Simulation summary

IrCu2Al3 (No. 65) was studied in optB86b-vdW, where its ΔHf equals -0.46 eV atom⁻¹.

Within DFT-PBEsol, AgSnP (No. 160) is found to have a ΔHf of 0.11 eV atom⁻¹.

Ca2Zn2Sb2O (No. 194) was studied in AM05, where its ΔHf equals -1.05 eV atom⁻¹.

trigonal dititanium carbide (No. 166) was studied in PET-OMAD-S (machine-learned potential), where its ΔHf equals -0.72 eV atom⁻¹.

Zn3PtGa4 (No. 123) was studied in r2SCAN+SOC, where its ΔHf equals -0.02 eV atom⁻¹.

Mg3Rh2PdIn3 (P-62m) was studied in mBEEF, where its ΔHf equals -0.52 eV atom⁻¹.

HfNbS2Te2 (P3m1) was studied in DFT (LDA), where its ΔHf equals -1.01 eV atom⁻¹.

Within DFT (LDA), MgAu2ZnAl (No. 156) is found to have a ΔHf of -0.41 eV atom⁻¹.

Na2YSbTe4 (No. 10) was studied in MACE-MPA-0+D3(BJ) (machine-learned potential), where its ΔHf equals -0.91 eV atom⁻¹.

Within mBEEF, Cu2ZnSnSe3S (No. 8) (remark: doubtful: it includes the strain energy of another functional's geometry) is found to have a ΔHf of -0.41 eV atom⁻¹.

Y5C (R-3m) was studied in r2SCAN+D3(BJ), where its ΔHf equals -0.20 eV atom⁻¹.

TaZnRhAl (F-43m) was studied in DFT-PBEsol, where its ΔHf equals -0.33 eV atom⁻¹.